Simulation summary

Compound; Symmetry; System; Method; Remark; Result
bare Ru(0001); -; "reaction HfCp(NMe2)3 → C11H22HfN3* + H* (by C-H scission; HfCp(NMe2)3 = (cyclopentadienyl)tris(dimethylamido)hafnium) at a full inhibitor layer of thiophene (bound by thiophene → C4H4S*; 2.5 per nm²), less one molecule per cell,, 1.57 nm² cell, gas at 10 Pa"; transition-state theory on optB88-vdW//r²SCAN+rVV10; "not checked against measurements; assumes that the H is carried off; with estimated vibrations"; "log10 of the site-normalized net reaction rate in s⁻¹ at 150 °C, with competing channels neglected 3.5; log10 of the site-normalized net reaction rate in s⁻¹ at 250 °C, with competing channels neglected 1.5; log10 of the site-normalized net reaction rate in s⁻¹ at 350 °C, with competing channels neglected 0.2"
amorphous In-Zn-O with In:Zn = 1:3; -; "O atom (of a hydroxyl; neighbours Zn at 1.98 Å (which has 4 O), Zn at 2.09 Å (4 O), Zn at 2.13 Å (5 O); H at 1.026 Å; 1.03 Å from the defect) at interstitial H (charge +1; as a hydroxyl; nearest metals Zn at 2.3 Å, Zn at 2.3 Å, Zn at 2.5 Å, Zn at 2.5 Å and In at 2.6 Å)"; r²SCAN with a full core hole; "such values missed their lab check; a learned potential made the glass"; "change in oxygen K-edge X-ray absorption onset energy from that of the same atom without the defect 1.60 eV; E_centroid(with defect) − E_centroid(without defect) for the same atom's O K-edge absorption 0.96 eV"
amorphous In-Ga-Zn oxide (In:Ga:Zn = 2:1:1); -; O atom (neighbours In at 2.08 Å (which has 6 O), In at 2.16 Å (5 O), In at 2.26 Å (5 O), In at 2.26 Å (6 O)), defect-free, quenched sample 3; DFT-r2SCAN; "not checked against measurements; a learned potential made the glass"; O 1s XPS binding energy shift (initial-state approximation) referenced to the mean of all O sites in the defect-free film 0.19 eV
methylated amorphous SiO2 (a model of SiOCH), with 2.8 Si-CH3 and 1.4 OH per nm²; -; "reaction [C5H7O2]* + MoO2Cl2 → Cl* + [C5H7O2]MoO2Cl* at a full inhibitor layer of acetylacetone (enol) (bound by Hacac + OH* → C5H7O2* + H2O; 0.7 per nm²), 1.45 nm² cell"; HSE06-D3(BJ)//r²SCAN+rVV10; "not checked against measurements; from a constrained structure, not a true saddle; one patch of a glass that a learned potential made; the slab may have a lower form"; "TS energy relative to separated reactants 1.56 eV; reaction barrier from the adsorbed state 2.23 eV"
Pca2₁ HfO2 with 3.12% Mg on cation sites, compensated by vacancies on 1.56% of O sites; -; stress-free, Hf31MgO63 SQS supercell, one configuration; DFT-r2SCAN; -; "mean static k value at fixed strain 21.4; clamped static relative permittivity along a (long axis) 18.9; εb at fixed strain (static) 22.9; polar-axis (c) static dielectric constant, strain-clamped 22.3"
Si3N4(0001) (β phase, NH2: 6.0 nm⁻², NH: 6.0 nm⁻²); -; "N atom (in C4H12NSi; bonded to 2 C and Si) of the adsorbed product of the step N-H* + SiH2(NEt2)2 → N-SiH2(NEt2)* + HNEt2, surface concentration Γ = 0.67 nm⁻²"; HSE06 ΔSCF on r²SCAN+rVV10 geometries; "not checked against measurements; the product may have lower forms"; core-level N 1s binding-energy shift (relative to N bonded to 2 C and Si in gaseous SiH2(NEt2)2) -1.01 eV
3C-SiC; No. 216; substitutional Ba on the Si site, +2 charge state with 4 unpaired e⁻; DFT-PBEsol; -; "barium–carbon distance for the 4 closest carbon neighbors 2.38 angstrom; force constant k of the Ba–C stretch (4 nearest C atoms) 6.9 eV/Å²"
Si(110) with a single hydrogen atom chemisorbed on each first-layer silicon atom; -; etch step (*Si)(*SiH)2SiH + CF2(g) → (*SiH)2SiH-CF2-*Si (CF2 inserting into the Si-Si back bond), periodic slab with a lateral area of 1.25 nm²; HSE06-D3(BJ)//r²SCAN+rVV10; not checked against measurements; "reactant adsorption energy (negative if bound) -0.13 eV; ΔE_rxn from isolated reactants to product -1.13 eV"
N2H4* + I* → NH2NH* + HI* on Mo(110); -; -; harmonic transition-state theory on r²SCAN+rVV10//rev-vdW-DF2; the same calculation in rev-vdW-DF2 missed its lab check on barriers; "base-10 logarithm of the per-site forward rate constant in s⁻¹ at 200 °C and unit coverages -8.2; base-10 logarithm of the per-site forward rate constant in s⁻¹ at 300 °C and unit coverages -4.4; base-10 logarithm of the per-site forward rate constant in s⁻¹ at 400 °C and unit coverages -1.7; common logarithm of the rate constant of the back reaction in s⁻¹ per site, at 300 °C and unit coverages 5.9"
amorphous InGaZnO4; -; O atom (bonded to 2 In and 1 Ga at 1.84 to 2.12 Å), defect-free, quenched sample 2; LAK on r²SCAN geometries; "such values missed their lab check; a learned potential made the glass"; ¹⁷O quadrupolar coupling constant C_Q 4.87 MHz
amorphous Ga-Zn oxide (Ga:Zn = 1:5); -; "Zn atom (bonded to 4 O; 2.45 Å from the defect) at interstitial H (charge +1; as a hydroxyl; nearest metals Zn at 2.4 Å, Zn at 2.6 Å, Zn at 2.6 Å, Zn at 2.6 Å and Zn at 2.7 Å)"; DFT-r2SCAN; "such values missed their lab check; a learned potential made the glass"; "QCC C_Q for Zn-67 -11.4 MHz; EFG tensor asymmetry 0.59"
initially bare Cu(110), after adsorbing 5.6 S per nm²; -; 0.72 nm² cell; r²SCAN+rVV10; from a provisional projection; "mean ICOHP per S-Cu bond, added S with 5 Cu neighbors -1.57 eV; mean sulfur–copper bond order (ICOBI) for added sulfur bound to 5 Cu 0.24"
gaseous SnClBr2; -; name: dibromochlorotin; CCSD(T)//ωB97X-D3(BJ); not checked against measurements; "IE_v 9.17 eV; adiabatic ionization energy 8.35 eV; vertical electron affinity (VEA) 3.36 eV; adiabatic electron affinity Eea 4.09 eV; first VDE of the corresponding monoanion 4.51 eV"
an extra Al atom in amorphous Cu50Zr50; -; relaxed from the largest voids, mean over sites; PBEsol on r²SCAN geometries; "not checked against measurements; a learned potential made the glass"; heat of solution relative to bulk Al -0.19 eV
gaseous GaCl2(NEtMe); -; name: dichloro(ethylmethylamido)gallium; ωB97X-D3(BJ); -; "distance from central Ga to ligand Cl 2.125 angstrom; distance between Ga and N 1.793 angstrom; angle Cl-Ga-Cl 118 deg; angle Cl-Ga-N 121 deg"
W(110) (clean surface); -; "reaction HfCl4 → HfCl3* + Cl* at a full inhibitor layer of (dimethylamino)dimethyl(octyl)silane (bound by SiMe2(nOct)(NMe2) → SiC11H26N* + CH3*; 1.3 per nm²), cell footprint 1.48 nm², gas pressure set to 10 Pa"; transition-state theory on optB88-vdW//r²SCAN+rVV10; "not checked against measurements; from a constrained structure, not a true saddle; the top may be a constrained point on the way into the layer; with estimated vibrations"; "Arrhenius activation energy of the surface reaction starting from the adsorbed state at 250 °C 0.64 eV; log k (base 10, k in s⁻¹) for the surface reaction from the adsorbed state at 250 °C 5.9; log10(k_−1/s⁻¹) for the reverse step at 250 °C 0.8; lg(rf / s⁻¹) per site, reverse reaction excluded, T = 250 °C -0.3"
the reaction Ti(CH3NCH2)(N(CH3)2)Cl2* → Ti(N(CH3)2)Cl2* + CH3NCH2* on N/Ti-terminated TiN(100); -; -; rev-vdW-DF2; -; "Ti-C bond length in the transition state (breaking bond) 3.49 angstrom; TS imaginary mode frequency with a frozen slab (absolute value) 45 cm^-1; q_ads(TS), net Bader charge -0.71 e; ZPE correction to Ea,fwd -0.03 eV"
NH3 adsorbed on bare Si0.5Ge0.5(100), with buckled dimers (p(2×2)); -; coverage 0.82 per nm², intact; RPBE-D3//r²SCAN+rVV10; "the same calculation in r2SCAN+rVV10 missed its lab check; one random arrangement of the alloy"; adsorption energy E_ads (negative = exothermic) -1.21 eV
the reaction CH2* → CH* + H* on Si-terminated IrSi(011) (axes b < a < c); -; -; rev-vdW-DF2; -; "C-H bond length in the transition state (breaking bond) 1.63 angstrom; TS imaginary mode frequency with a frozen slab (absolute value) 813 cm^-1; q_ads(TS), net Bader charge -0.89 e; ZPE correction to Ea,fwd -0.15 eV"
monoclinic HfO2; P21/c; Cr on Hf's site, in the growth that favours it most, with chemical potentials relative to the elements of -4.49 eV for Cr and -9.21 eV for Hf; r²SCAN with HSE06 band edges; not checked against measurements; "formation energy at the VBM for charge state +2 -0.36 eV; formation energy at the VBM for charge state +1 0.41 eV; formation energy at the VBM for charge state 0 1.54 eV; formation energy at the VBM for charge state -1 3.33 eV; formation energy at the VBM for charge state -2 8.01 eV; formation energy (EF = Eg/2) 0.49 eV"
gas-phase reaction Mo(OiPr)6 → Mo(OiPr)5 + OiPr; -; -; ωB97M-V//PBE0-D3(BJ); not checked against measurements; "reaction enthalpy for bond cleavage at 298 K 203.6 kJ mol⁻¹; reaction Gibbs free energy at 298 K and 1 bar 139 kJ mol⁻¹; reaction Gibbs free energy at 500 K and 1 bar 93 kJ mol⁻¹; reaction Gibbs free energy at 700 K and 1 bar 49 kJ mol⁻¹"
the reaction CH3CH* → CH3* + CH* on Ni/Si-terminated NiSi(111); -; -; optB88-vdW//rev-vdW-DF2; not checked against measurements; reaction energy for separately adsorbed reactants and products -0.41 eV
amorphous In-Ga-Zn oxide (In:Ga:Zn = 1:2:1); -; "In atom (bonded to 4 O; 3.92 Å from the defect) at interstitial H (charge -1; as a hydroxyl; nearest metals Ga at 2.4 Å, In at 2.5 Å, Ga at 3.0 Å, In at 3.3 Å and Ga at 3.3 Å)"; LAK on r²SCAN geometries; "such values missed their lab check, which had only other elements; a learned potential made the glass; metals trap two of the electrons, and in HSE06 such forms are almost never as stable as charge +1; includes a lasting rearrangement of the glass"; ¹¹⁵In C_Q -252 MHz
Pca21-phase ZrO2 doped with 6.25% Y and 6.25% Ga (cation-site basis) and containing 3.12% compensating O vacancies (O-site basis); -; zero stress, single Zr28Y2Ga2O62 SQS, homogeneous polarization switching via Pbcm, O ions crossing the cation planes; DFT-PBEsol; not checked against measurements; "barrier height for polarization switching 135.7 meV per formula unit; energy of the switched state relative to the initial state, with the dopant sites unchanged 36.6 meV per formula unit; half of the polarisation reversal 2P_s along the c-axis 77.1 μC cm⁻²"